Calculations on H_i near the a-HfO2/1L-WSe2 interface (0.3 Å on the monolayer WSe2 side of interface 1, bonded to 1 oxygen at charge +1 but to 1 hafnium at charge -1) with r2SCAN+rVV10 (remark: one site in one model; the same calculation in HSE06 missed its lab check) yield a thermodynamic charge transition level ε(+1/-1) relative to the valence band maximum of monolayer WSe2 of 1.32 eV.